DFT results

crystal & space group & case & functional & remark & result \\
\hline
[MoF3(OH)3]²⁻ anion in water & - & octahedral coordination, spin triplet & B3LYP-D4/C-PCM with no outer waters & a species may have a lower form & highest harmonic wavenumber 3792 cm-1 \\
Cu2Al3 & P-3m1 & Cu-Al divacancy & r2SCAN & not checked against measurements; its lowest form is 2 × Cu vacancy plus Cu on Al's site; a lower path may exist & migration volume (in the basal plane) 5.2 Å³; Vineyard attempt frequency (in the basal plane) 2.2 THz; magnitude of the saddle's imaginary frequency (in the basal plane) 2.2 THz \\